First-principles data

N-(trimethylsilyl)dimethylamine at 200 °C
functional: B3LYP-D3(BJ) energies with OrbMol vibrations in transition-state theory and a hole-coating simulation
decimal logarithm of the fractional coverage on the more slowly coated surface: -8.81

PtSiS (space group P213)
functional: r2SCAN
calculated density: 8.65 g/cm3
energy relative to competing phases: 36 meV/atom
E_coh: 5.23 eV per atom